Computed values

Formula & Case & Method & Remark & Result \\
\hline
a shorted capacitor of polar (Pca21) Hf0.5Zr0.5O2 (001) between W(110) electrodes & 8 cation planes thick, ordered alloy, bcc W strained to fit the film, abrupt single-domain model, polarization counted from cubic fluorite, with Sr in place of all the outermost cations and 1 O removed for each outermost cation at its top interface & LDA on r²SCAN+rVV10 geometries & not checked against measurements & difference in electron barrier height averaged over both contacts (upward minus downward polarisation) 0.61 eV \\
a shorted capacitor of wurtzite Al0.67Sc0.33N (0001) between Pt(111) electrodes & 8 cation planes thick, ordered alloy with zigzag chains of the rarer cation, fcc Pt strained to fit the film, abrupt single-domain model, with 1 N removed and 1 O added for each outermost cation at its top interface & r²SCAN+rVV10 & not checked against measurements; a band edge is near the Fermi level in r2SCAN+rVV10, so carriers may spill into the film & difference in electron barrier height averaged over both contacts (upward minus downward polarisation) -1.27 eV \\
shorted capacitor of polar (Pca21) Hf0.5Zr0.5O2 (001) on Ti-ended TiN(111) and under Ta(110) & 8 cation planes thick, ordered alloy, rock-salt TiN and bcc Ta strained to fit the film, abrupt single-domain model, polarization counted from cubic fluorite & RPBE on r²SCAN+rVV10 geometries & not checked against measurements & difference in electron barrier height averaged over both contacts (upward minus downward polarisation) 0.58 eV; energy difference between the two polarisation directions (upward minus downward) -0.41 J/m² \\
a shorted capacitor of polar (Pca21) ZrO2 (001) between W(110) electrodes & 8 cation planes thick, bcc W strained to fit the film, abrupt single-domain model, polarization counted from cubic fluorite, with 1/2 N added for each outermost cation at its top interface & TASK on r²SCAN+rVV10 geometries & not checked against measurements & difference in electron barrier height averaged over both contacts (upward minus downward polarisation) -0.22 eV \\
shorted metal-ferroelectric-metal structure of Pca2_1 ZrO₂(001) with Ti-terminated TiN(111) as top and bottom electrodes & 8 cation planes thick, rock-salt TiN strained to fit the film, abrupt single-domain model, polarization counted from cubic fluorite, with 1/2 O added and 1/2 H added for each outermost cation at its top interface & r²SCAN+rVV10 & not checked against measurements; a band edge is near the Fermi level in r2SCAN+rVV10, so carriers may spill into the film; electrons in the film probably pin an interface's barrier & difference in electron barrier height averaged over both contacts (upward minus downward polarisation) 0.26 eV \\
a shorted capacitor of polar (Pca21) Hf0.5Zr0.5O2 (001) between RuAl(110) electrodes & 8 cation planes thick, ordered alloy, CsCl-type RuAl strained to fit the film, abrupt single-domain model, polarization counted from cubic fluorite, with 1 O added for each outermost cation at its top interface & LDA on r²SCAN+rVV10 geometries & not checked against measurements; an electrode reconstructed & difference in electron barrier height averaged over both contacts (upward minus downward polarisation) -0.11 eV; energy difference between the two polarisation directions (upward minus downward) -0.34 J/m² \\
shorted metal/AlN/metal structure ((0001)-oriented wurtzite film, Ru(0001) electrodes) & 8 cation planes thick, hcp Ru strained to fit the film, abrupt single-domain model, with 1/3 N added for each outermost cation at its top interface & TASK on r²SCAN+rVV10 geometries & not checked against measurements & difference in electron barrier height averaged over both contacts (upward minus downward polarisation) 0.20 eV \\
a shorted capacitor of wurtzite AlN (0001) between Pt(111) electrodes & 8 cation planes thick, fcc Pt strained to fit the film, abrupt single-domain model, with 1/3 N removed and 1/3 O added for each outermost cation at its top interface & PBEsol on r²SCAN+rVV10 geometries & not checked against measurements; an electrode reconstructed & difference in electron barrier height averaged over both contacts (upward minus downward polarisation) -0.33 eV; energy difference between the two polarisation directions (upward minus downward) 0.18 J/m² \\